Relaxed structures from a DFT study of As on P's site at the In core of the 30° Shockley partial in InP (F-43m)

They can include metastable forms and reference structures, such as a clean host or a free molecule. Learned potentials proposed many of the starting structures, and made any amorphous part.

The defect in the dipole's cell (AsIn288P287), relaxed in r2SCAN:
576
Lattice="22.3452 -20.4671 0.9988 21.172 20.4671 -0.9253 0 0 16.707" pbc="T T T"
P 13.009 9.785 -0.401
In 27.548 7.219 -0.256
P 27.513 9.776 -0.256
In 15.437 10.631 -0.273
In 29.908 10.642 -0.34
P 17.895 6.388 -0.228
P 25.142 6.374 -0.196
In 20.314 7.227 -0.192
P 20.285 9.783 -0.206
In 22.698 10.629 -0.202
P 15.469 13.192 -0.246
P 22.7 13.185 -0.161
In 17.893 14.042 -0.169
In 25.106 14.036 -0.197
In 25.217 3.818 -0.137
P 17.976 16.599 -0.068
P 25.132 16.591 -0.112
In 20.396 17.47 -0.051
In 15.859 0.442 0.033
In 22.937 0.414 0.021
P 13.522 -0.48 0.139
In 27.986 -2.978 0.237
In 13.548 -3.036 0.294
P 30.529 -7.227 0.391
P 32.977 -3.74 0.379
In 11.177 -6.569 0.486
In 32.949 -6.32 0.484
P 11.227 -4.053 0.496
P 8.737 -7.283 0.622
In 6.348 -3.005 0.741
In 35.418 -2.923 0.854
P 6.396 -0.442 0.875
In 4.063 0.47 0.997
P 42.969 -0.439 1.104
In 40.574 0.425 1.172
P 4.409 3.005 1.248
P 35.622 -0.391 1.281
In 6.861 3.835 1.306
P 6.923 6.391 1.421
In 35.926 3.888 1.522
P 9.977 -0.638 1.633
P 35.969 6.439 1.56
In 9.361 7.208 1.617
P 11.893 2.921 1.718
P 33.521 3.128 1.689
In 31.146 7.286 1.703
P 31.13 9.833 1.732
In 11.797 10.674 1.665
In 14.304 3.825 1.844
P 14.246 6.381 1.764
P 28.76 6.39 1.828
P 16.656 9.786 1.825
In 26.311 10.627 1.839
In 28.823 3.831 1.89
P 21.524 6.377 1.903
In 16.67 7.229 1.851
In 23.936 7.223 1.892
P 23.904 9.78 1.883
In 19.076 10.632 1.882
P 19.094 13.19 1.923
P 26.306 13.183 1.877
In 21.508 14.045 1.938
P 31.263 -0.452 1.976
P 19.182 2.976 1.952
P 26.425 2.971 1.956
In 21.595 3.822 1.967
P 21.572 16.602 2.034
In 23.981 17.469 2.004
P 24.171 -0.441 2.108
In 12.246 0.41 2.143
In 19.345 0.426 2.132
In 26.572 0.417 2.07
P 16.945 -0.428 2.183
P 19.533 -17.481 2.301
In 21.938 -16.618 2.253
P 22.007 -14.06 2.337
In 24.422 -13.209 2.342
In 21.994 -6.392 2.339
P 21.924 -3.837 2.262
In 17.1 -2.981 2.298
In 24.336 -2.992 2.27
In 33.508 0.661 2.332
In 17.2 -13.193 2.399
P 24.446 -10.65 2.372
P 17.201 -10.638 2.428
In 19.609 -9.794 2.377
In 26.866 -9.805 2.417
P 19.582 -7.238 2.358
P 26.856 -7.246 2.384
In 14.751 -6.405 2.448
P 14.707 -3.848 2.409
P 29.23 -3.837 2.355
In 31.651 -2.949 2.398
In 29.278 -6.393 2.459
In 9.964 -3.103 2.478
P 31.729 -10.684 2.561
In 12.374 -9.82 2.568
P 12.356 -7.27 2.611
P 34.165 -7.218 2.6
In 7.533 -6.436 2.718
In 36.599 -6.397 2.829
P 7.561 -3.884 2.778
In 7.828 0.431 2.805
P 36.661 -3.838 2.923
In 39.108 -3.007 3.021
P 2.979 -0.438 3.104
P 39.373 -0.458 3.24
In 0.59 0.437 3.165
In 36.981 0.374 3.352
P 8.137 2.931 3.378
P 37.099 2.959 3.573
In 10.594 3.727 3.745
P 10.586 6.31 3.728
In 34.773 7.268 3.666
In 32.378 3.986 3.805
P 32.343 6.515 3.795
In 13.002 7.214 3.834
P 13.007 9.787 3.772
In 29.925 10.657 3.832
In 27.554 7.24 3.917
P 27.523 9.795 3.919
In 15.433 10.638 3.903
P 15.457 13.201 3.93
P 15.527 2.969 3.969
P 30.033 2.97 3.962
In 17.954 3.817 4.026
In 25.215 3.824 4.036
P 17.888 6.374 3.951
P 25.15 6.38 3.978
In 20.308 7.222 3.986
P 20.288 9.78 3.97
In 22.702 10.633 3.975
P 22.717 13.192 4.014
In 17.882 14.043 4.012
In 25.126 14.051 3.98
In 30.12 0.389 4.102
P 22.812 2.971 4.062
P 17.947 16.6 4.116
P 25.195 16.613 4.062
In 20.367 17.465 4.129
P 27.729 -0.45 4.194
P 20.578 -0.437 4.206
In 15.66 0.424 4.235
In 22.972 0.42 4.186
P 23.134 -17.473 4.339
In 25.553 -16.61 4.343
In 20.715 -2.989 4.345
In 18.318 -16.628 4.398
P 25.63 -14.054 4.435
In 20.796 -13.209 4.431
P 23.207 -7.243 4.435
In 18.376 -6.395 4.449
P 18.314 -3.841 4.379
P 25.56 -3.846 4.376
In 27.98 -2.993 4.416
P 13.221 -0.436 4.369
P 18.389 -14.065 4.475
In 28.055 -13.207 4.501
P 20.812 -10.649 4.463
P 28.092 -10.645 4.517
In 16.001 -9.8 4.527
In 23.227 -9.8 4.457
P 15.974 -7.248 4.52
In 25.626 -6.401 4.461
P 32.993 -3.729 4.539
In 13.475 -2.987 4.476
P 13.601 -10.655 4.623
In 30.52 -9.794 4.629
P 30.534 -7.221 4.567
In 11.114 -6.36 4.672
In 32.954 -6.312 4.659
P 11.058 -3.768 4.69
P 8.732 -7.256 4.798
In 6.437 -2.998 4.908
In 35.459 -2.969 5.024
P 6.742 -0.439 4.998
In 4.297 0.429 5.138
In 33.594 0.653 5.13
P 42.885 -0.442 5.294
In 40.494 0.429 5.374
P 4.448 2.984 5.414
P 35.841 -0.47 5.486
In 6.886 3.819 5.464
P 6.934 6.381 5.584
In 35.952 3.895 5.678
P 35.977 6.444 5.742
In 9.366 7.208 5.785
In 11.796 10.676 5.839
P 11.841 2.886 5.925
P 33.564 3.104 5.863
P 14.232 6.358 5.943
In 31.139 7.297 5.902
P 31.127 9.841 5.913
In 14.274 3.794 6.031
In 28.811 3.836 6.026
P 28.754 6.394 5.999
In 16.658 7.217 6.026
P 16.651 9.778 5.997
In 26.31 10.621 6.017
P 19.19 2.975 6.126
P 26.415 2.971 6.128
In 21.601 3.821 6.143
P 21.526 6.376 6.079
In 23.938 7.221 6.066
P 23.902 9.777 6.06
In 19.073 10.626 6.055
P 19.097 13.185 6.092
P 26.299 13.176 6.06
In 21.511 14.044 6.107
P 31.467 -0.379 6.177
P 21.58 16.602 6.193
In 23.988 17.479 6.158
P 16.967 -0.437 6.281
P 24.143 -0.445 6.299
In 19.361 0.425 6.267
In 26.533 0.417 6.267
In 21.923 -16.615 6.431
P 21.919 -3.84 6.447
In 24.331 -2.995 6.447
P 19.514 -17.48 6.477
P 22.001 -14.057 6.514
In 24.415 -13.198 6.52
P 24.446 -10.641 6.548
P 19.58 -7.237 6.543
In 21.992 -6.394 6.52
P 14.708 -3.858 6.535
P 29.256 -3.813 6.526
In 17.1 -2.989 6.455
In 17.207 -13.19 6.576
P 17.203 -10.635 6.612
In 19.61 -9.793 6.557
In 26.869 -9.796 6.596
P 26.866 -7.235 6.56
In 14.757 -6.413 6.606
In 29.29 -6.376 6.634
In 31.68 -2.905 6.557
In 12.103 0.403 6.564
P 31.73 -10.685 6.735
In 12.374 -9.825 6.704
P 12.359 -7.276 6.699
P 34.162 -7.218 6.777
In 7.527 -6.451 6.907
In 9.928 -3.102 6.919
In 36.596 -6.401 7.019
P 7.529 -3.904 7
P 36.648 -3.843 7.132
In 39.087 -2.993 7.21
P 3.009 -0.426 7.191
In 7.683 0.448 7.232
In 0.613 0.437 7.279
P 39.313 -0.441 7.464
In 36.92 0.453 7.607
P 8.092 2.966 7.581
P 9.933 -0.629 7.744
P 37.1 3.009 7.762
In 34.761 7.281 7.841
In 10.562 3.745 7.941
P 10.576 6.323 7.906
P 13.01 9.784 7.943
In 32.365 3.902 7.954
P 32.352 6.457 7.962
In 12.999 7.214 8.008
In 29.908 10.641 8.014
P 15.555 2.975 8.142
P 29.995 3.01 8.125
P 17.895 6.388 8.126
In 27.548 7.219 8.098
P 20.285 9.783 8.148
P 27.513 9.775 8.098
In 15.437 10.631 8.078
P 15.469 13.192 8.105
In 30.169 0.465 8.199
P 22.81 2.967 8.243
In 17.968 3.837 8.197
In 25.217 3.818 8.217
P 25.142 6.374 8.158
In 20.314 7.227 8.162
In 22.698 10.629 8.152
P 22.7 13.185 8.193
In 17.894 14.042 8.182
In 25.106 14.036 8.157
P 25.132 16.591 8.241
P 27.779 -0.433 8.338
P 17.976 16.599 8.273
In 20.396 17.47 8.297
P 20.533 -0.433 8.392
In 15.859 0.442 8.387
In 22.938 0.414 8.375
P 23.141 -17.474 8.503
In 25.562 -16.613 8.501
P 25.566 -3.839 8.547
In 20.699 -2.985 8.523
P 13.522 -0.48 8.493
In 18.33 -16.618 8.584
P 25.633 -14.056 8.6
In 20.799 -13.205 8.611
P 20.818 -10.647 8.641
In 23.231 -9.798 8.636
P 23.214 -7.241 8.612
In 18.362 -6.39 8.629
In 25.632 -6.395 8.636
P 18.293 -3.833 8.559
In 13.548 -3.036 8.648
In 27.982 -2.979 8.578
P 18.393 -14.058 8.654
In 28.061 -13.221 8.668
P 28.092 -10.655 8.691
In 15.984 -9.795 8.705
P 15.954 -7.238 8.701
P 30.529 -7.228 8.743
P 32.978 -3.74 8.702
P 13.574 -10.628 8.801
In 30.519 -9.802 8.804
In 11.177 -6.569 8.84
In 32.949 -6.32 8.837
P 11.227 -4.053 8.85
P 8.737 -7.283 8.976
In 6.348 -3.006 9.094
In 35.417 -2.924 9.208
P 6.396 -0.442 9.228
In 4.062 0.47 9.35
P 42.967 -0.439 9.456
In 40.572 0.426 9.523
P 35.622 -0.392 9.638
P 4.409 3.004 9.601
In 6.86 3.834 9.66
P 6.922 6.39 9.775
In 35.926 3.888 9.872
P 35.969 6.439 9.912
P 9.977 -0.638 9.986
P 33.522 3.126 10.044
In 9.361 7.205 9.97
In 11.8 10.664 10.012
P 11.893 2.921 10.071
P 14.245 6.382 10.116
In 31.146 7.285 10.057
P 31.13 9.832 10.085
In 14.303 3.826 10.197
In 28.825 3.827 10.241
P 28.761 6.387 10.181
In 16.67 7.229 10.204
In 23.936 7.223 10.246
P 16.655 9.786 10.178
P 23.904 9.779 10.237
In 19.075 10.633 10.235
In 26.311 10.626 10.193
P 26.305 13.183 10.23
P 31.253 -0.43 10.321
P 19.182 2.976 10.306
P 26.426 2.97 10.309
In 21.596 3.822 10.321
P 21.524 6.377 10.257
P 19.093 13.191 10.275
In 21.508 14.045 10.291
In 26.574 0.416 10.421
P 21.57 16.603 10.385
In 23.98 17.469 10.356
P 16.945 -0.428 10.537
P 24.173 -0.441 10.461
In 12.246 0.41 10.497
In 19.345 0.427 10.486
In 21.938 -16.618 10.605
P 21.926 -3.837 10.615
In 24.339 -2.992 10.622
P 19.532 -17.482 10.653
P 22.006 -14.06 10.69
In 24.421 -13.21 10.695
P 24.444 -10.651 10.725
In 19.609 -9.794 10.73
P 19.583 -7.238 10.712
P 26.854 -7.248 10.737
In 21.994 -6.392 10.692
P 29.21 -3.84 10.698
In 17.101 -2.981 10.652
In 31.613 -2.928 10.685
In 33.508 0.659 10.688
In 17.2 -13.193 10.752
P 17.201 -10.638 10.781
In 26.865 -9.807 10.77
In 14.752 -6.405 10.802
In 29.278 -6.398 10.81
P 14.707 -3.848 10.763
In 9.963 -3.103 10.832
P 31.728 -10.687 10.914
In 12.374 -9.821 10.922
P 34.17 -7.232 10.945
P 12.356 -7.27 10.964
In 7.533 -6.436 11.072
P 7.561 -3.884 11.132
In 36.601 -6.399 11.183
In 7.827 0.43 11.158
P 36.678 -3.839 11.269
In 39.121 -3.008 11.367
P 2.978 -0.438 11.457
In 0.589 0.436 11.518
P 39.376 -0.458 11.593
In 36.988 0.383 11.702
P 8.136 2.93 11.732
P 37.101 2.965 11.924
In 34.774 7.268 12.019
In 10.594 3.726 12.099
P 10.585 6.309 12.081
P 32.344 6.514 12.149
P 13.007 9.785 12.126
In 32.38 3.985 12.161
In 13.002 7.212 12.187
In 29.925 10.657 12.186
P 15.526 2.97 12.322
P 30.034 2.97 12.317
P 17.888 6.375 12.305
P 25.151 6.379 12.331
In 20.308 7.223 12.34
In 27.555 7.237 12.27
P 20.287 9.781 12.324
P 27.524 9.793 12.272
In 15.432 10.637 12.256
In 22.701 10.633 12.329
P 15.458 13.2 12.284
In 25.125 14.051 12.333
P 22.814 2.97 12.416
In 17.953 3.818 12.379
In 25.217 3.822 12.39
P 22.716 13.193 12.368
In 17.883 14.044 12.365
P 25.193 16.614 12.416
P 27.728 -0.45 12.548
In 22.974 0.419 12.54
In 30.119 0.391 12.462
P 17.949 16.601 12.469
In 20.369 17.465 12.482
P 20.58 -0.438 12.559
In 15.66 0.425 12.589
P 23.132 -17.474 12.692
In 25.551 -16.612 12.696
P 18.316 -3.841 12.733
P 25.561 -3.846 12.73
In 20.718 -2.989 12.699
P 13.221 -0.436 12.722
In 18.32 -16.626 12.75
P 18.39 -14.063 12.828
P 25.628 -14.056 12.789
In 20.797 -13.208 12.784
P 20.813 -10.648 12.817
In 23.227 -9.8 12.811
P 23.207 -7.243 12.789
In 18.377 -6.395 12.803
In 25.627 -6.402 12.815
In 13.475 -2.987 12.829
In 27.98 -2.991 12.771
In 28.052 -13.212 12.855
P 28.086 -10.651 12.87
In 16.001 -9.8 12.881
P 15.975 -7.248 12.873
P 30.524 -7.235 12.92
As 32.999 -3.718 12.876
P 13.602 -10.656 12.977
In 30.514 -9.805 12.983
In 11.114 -6.36 13.026
In 32.954 -6.365 13.013
P 11.058 -3.768 13.043
P 8.732 -7.256 13.151
In 6.436 -2.999 13.262
In 35.525 -2.95 13.386
P 6.741 -0.439 13.352
In 4.296 0.429 13.492
In 33.594 0.646 13.487
P 42.887 -0.443 13.647
In 40.497 0.429 13.727
P 35.856 -0.451 13.841
P 4.447 2.983 13.767
In 6.885 3.817 13.818
P 6.934 6.379 13.938
In 35.953 3.894 14.032
P 35.978 6.443 14.095
In 9.365 7.205 14.14
P 33.566 3.1 14.216
In 11.799 10.665 14.198
P 11.841 2.887 14.279
P 14.231 6.359 14.299
In 31.139 7.297 14.255
P 31.127 9.841 14.267
In 14.274 3.795 14.385
In 28.812 3.833 14.383
P 21.526 6.376 14.432
P 28.755 6.393 14.353
In 16.658 7.217 14.38
In 23.938 7.221 14.419
P 16.65 9.778 14.351
P 23.902 9.777 14.413
In 19.072 10.627 14.409
In 26.31 10.621 14.37
P 19.096 13.186 14.447
P 26.299 13.175 14.413
P 31.462 -0.37 14.542
P 19.19 2.975 14.479
P 26.416 2.971 14.483
In 21.602 3.821 14.496
In 21.51 14.044 14.462
P 21.578 16.603 14.549
In 23.986 17.479 14.513
P 16.967 -0.437 14.634
In 19.362 0.425 14.62
In 26.536 0.416 14.624
P 24.145 -0.445 14.653
P 19.514 -17.479 14.831
In 21.923 -16.615 14.785
P 21.922 -3.839 14.802
In 17.1 -2.989 14.808
In 24.334 -2.995 14.804
P 22.001 -14.057 14.868
In 17.207 -13.189 14.929
In 24.414 -13.199 14.874
P 24.445 -10.641 14.902
In 19.611 -9.793 14.911
P 19.58 -7.237 14.896
P 26.865 -7.236 14.915
In 21.992 -6.394 14.874
P 14.709 -3.858 14.888
P 29.245 -3.815 14.888
In 12.103 0.403 14.918
P 17.203 -10.635 14.966
In 26.868 -9.797 14.95
In 14.757 -6.413 14.959
In 29.29 -6.378 14.989
In 31.657 -2.89 14.959
P 31.729 -10.688 15.089
In 12.374 -9.826 15.057
P 12.359 -7.277 15.053
P 34.166 -7.231 15.139
In 7.527 -6.451 15.26
In 9.927 -3.102 15.272
In 36.598 -6.404 15.372
P 7.529 -3.904 15.353
P 36.666 -3.847 15.499
P 3.009 -0.426 15.545
In 39.101 -2.993 15.571
In 0.613 0.437 15.634
In 7.683 0.448 15.586
P 39.319 -0.44 15.819
P 8.092 2.966 15.935
In 36.93 0.461 15.965
P 9.933 -0.629 16.097
P 37.103 3.015 16.118
In 34.761 7.281 16.195
In 10.562 3.745 16.296
In 32.366 3.903 16.306
P 10.576 6.323 16.261
P 32.353 6.458 16.315
In 12.999 7.214 16.366
P 15.555 2.975 16.495
P 29.996 3.01 16.484
In 17.968 3.837 16.55
In 30.171 0.465 16.569
P 22.81 2.967 16.596
P 20.532 -0.433 16.745
P 27.78 -0.433 16.697
P 23.14 -17.474 16.857
In 18.333 -16.616 16.938
In 25.562 -16.613 16.854
P 18.293 -3.833 16.912
P 25.568 -3.838 16.907
In 20.7 -2.985 16.876
P 18.394 -14.056 17.008
P 25.633 -14.056 16.954
In 20.801 -13.204 16.965
In 28.061 -13.22 17.021
P 28.092 -10.655 17.044
P 20.819 -10.646 16.994
In 23.231 -9.797 16.99
P 23.214 -7.24 16.966
In 18.362 -6.39 16.982
In 25.632 -6.394 16.991
In 15.984 -9.795 17.059
P 15.954 -7.238 17.054
P 13.574 -10.629 17.154
In 30.519 -9.801 17.157
